Computed values

NbSe₂Br₂ (P-1) | r2SCAN + SOC | valence spin splitting 0.00 meV | valence spin splitting coefficient α 0.00 eV Å | conduction spin splitting 0.00 meV | conduction spin splitting coefficient α 0.00 eV Å
Y₆Sr₇SF₃₀ (R-3) | r2SCAN + SOC | valence spin splitting 0.00 meV | valence spin splitting coefficient α 0.00 eV Å | conduction spin splitting 0.00 meV | conduction spin splitting coefficient α 0.00 eV Å
K₄(H₂P₂O₇)₂·H₂O (C2/c) | r2SCAN + SOC | valence spin splitting 0.00 meV | valence spin splitting coefficient α 0.00 eV Å | conduction spin splitting 0.00 meV | conduction spin splitting coefficient α 0.00 eV Å
C16H26N2S2 (P-1) | r2SCAN + SOC | valence spin splitting 0.00 meV | valence spin splitting coefficient α 0.00 eV Å | conduction spin splitting 0.00 meV | conduction spin splitting coefficient α 0.00 eV Å
Rb3(B12H12)I (R-3m) | r2SCAN + SOC | valence spin splitting 0.00 meV | valence spin splitting coefficient α 0.00 eV Å | conduction spin splitting 0.00 meV | conduction spin splitting coefficient α 0.00 eV Å
CdPbOF₂ (Cmcm) | r2SCAN + SOC | valence spin splitting 0.00 meV | valence spin splitting coefficient α 0.00 eV Å | conduction spin splitting 0.00 meV | conduction spin splitting coefficient α 0.00 eV Å
TlH₃Cl₆ (R3m) | r2SCAN + SOC | valence spin splitting 2 meV | conduction spin splitting 0.00 meV
MgCaSrBaSi₂O₈ (P3m1) | r2SCAN + SOC | valence spin splitting 4 meV | conduction spin splitting 0.00 meV
W₂LaCsO₈ (C2/c) | r2SCAN + SOC | valence spin splitting 0.00 meV | valence spin splitting coefficient α 0.00 eV Å | conduction spin splitting 0.00 meV | conduction spin splitting coefficient α 0.00 eV Å
Rh₂PdK₂O₆ (C2/m) | r2SCAN + SOC | valence spin splitting 0.00 meV | valence spin splitting coefficient α 0.00 eV Å | conduction spin splitting 0.00 meV | conduction spin splitting coefficient α 0.00 eV Å
Ag₆SeSF₂ (P1) | r2SCAN + SOC | valence spin splitting 32 meV | conduction spin splitting 0.00 meV | conduction spin splitting coefficient α 0.17 eV Å
Sr2InNbO6 (C2/m) | r2SCAN + SOC | valence spin splitting 0.00 meV | valence spin splitting coefficient α 0.00 eV Å | conduction spin splitting 0.00 meV | conduction spin splitting coefficient α 0.00 eV Å
BaSr₂B₂O₆ (C2/m) | r2SCAN + SOC | valence spin splitting 0.00 meV | valence spin splitting coefficient α 0.00 eV Å | conduction spin splitting 0.00 meV | conduction spin splitting coefficient α 0.00 eV Å
ThCe₄O₁₀ (I4/m) | r2SCAN + SOC | valence spin splitting 0.00 meV | valence spin splitting coefficient α 0.00 eV Å | conduction spin splitting 0.00 meV | conduction spin splitting coefficient α 0.00 eV Å
RbBi(SCN)4 (P21212) | r2SCAN + SOC | valence spin splitting 17 meV | valence spin splitting coefficient α 0.12 eV Å | conduction spin splitting 190 meV | conduction spin splitting coefficient α 0.77 eV Å
K₃HSe₂O₈ (C2/c) | r2SCAN + SOC | valence spin splitting 0.00 meV | valence spin splitting coefficient α 0.00 eV Å | conduction spin splitting 0.00 meV | conduction spin splitting coefficient α 0.00 eV Å
BaLi₂SbH (Cmcm) | r2SCAN + SOC | valence spin splitting 0.00 meV | valence spin splitting coefficient α 0.00 eV Å | conduction spin splitting 0.00 meV | conduction spin splitting coefficient α 0.00 eV Å
CaP₆N₁₂H₄ (Cmce) | r2SCAN + SOC | valence spin splitting 0.00 meV | valence spin splitting coefficient α 0.00 eV Å | conduction spin splitting 0.00 meV | conduction spin splitting coefficient α 0.00 eV Å
CuCs₂ICl₆ (I4/mmm) | r2SCAN + SOC | valence spin splitting 0.00 meV | valence spin splitting coefficient α 0.00 eV Å | conduction spin splitting 0.00 meV | conduction spin splitting coefficient α 0.00 eV Å
Li7Ca2CuN4 (Imm2) | r2SCAN + SOC | valence spin splitting 0.00 meV | conduction spin splitting 1 meV
PdTiLa₂As₂O₂ (P-4m2) | r2SCAN + SOC | valence spin splitting 19 meV | valence spin splitting coefficient α 0.50 eV Å | conduction spin splitting 8 meV
C₂₄H₂₆Br₂Si₂ (P-1) | r2SCAN + SOC | valence spin splitting 0.00 meV | valence spin splitting coefficient α 0.00 eV Å | conduction spin splitting 0.00 meV | conduction spin splitting coefficient α 0.00 eV Å
LiCO₂Br (Pmmn) | r2SCAN + SOC | valence spin splitting 0.00 meV | valence spin splitting coefficient α 0.00 eV Å | conduction spin splitting 0.00 meV | conduction spin splitting coefficient α 0.00 eV Å
NaCl-type LiBr | r2SCAN + SOC | valence spin splitting 0.00 meV | valence spin splitting coefficient α 0.00 eV Å | conduction spin splitting 0.00 meV | conduction spin splitting coefficient α 0.00 eV Å